r2SCAN meta-GGA predicts that monoclinic Fe5CaAs3 (No. 11) has a crystallographic density Dx of 6.63 g/cc, a cohesive energy (E_coh) of 4.10 eV/atom and a density of states at the Fermi level of 0.40 per eV per atom.

DFT (PBE) gives elpasolite YLiCs2Cl6 a formation enthalpy of -2.18 eV/atom.

r2SCAN+rVV10 gives tetragonal CdRbSb (No. 129) a crystallographic density Dx of 5.27 g/cc, a formation energy ΔEcp relative to the most competing phases of -102 meV per atom, a cohesive energy (E_coh) of 2.16 eV/atom and a density of states at the Fermi level of 0.07 per eV per atom.

DFT (PBE) gives TiNiCuAl (F-43m) a formation enthalpy of -0.48 eV/atom.

r2SCAN meta-GGA gives hexagonal TlZnSr (No. 194) a crystallographic density Dx of 7.18 g/cc, a formation energy ΔEcp relative to the most competing phases of 45 meV per atom, a cohesive energy (E_coh) of 2.14 eV/atom and a density of states at the Fermi level of 0.48 per eV per atom.

r2SCAN meta-GGA predicts that trigonal Mo2TlCs3O8 (No. 164) has an average volume per atom of 22.6 Å^3/atom.

r2SCAN meta-GGA gives trigonal Nb4N3H2 (No. 164) a formation enthalpy of -0.90 eV/atom.

r2SCAN meta-GGA gives monoclinic AlTlF4 (No. 15) a calculated lowest direct bandgap of 4.96 eV.

HSE06 hybrid DFT predicts that cubic VKCl6 (No. 216) has a calculated band gap of 1.76 eV.

r2SCAN meta-GGA predicts that defect pyrochlore NbTlO3 has a formation enthalpy of -2.32 eV/atom.

r2SCAN meta-GGA predicts that tetragonal FeMnCu2S4 (No. 121) has an average volume per atom of 19.0 Å^3/atom.

r2SCAN meta-GGA gives Hf2AgCd (P4/nmm) an average volume per atom of 20.4 Å^3/atom.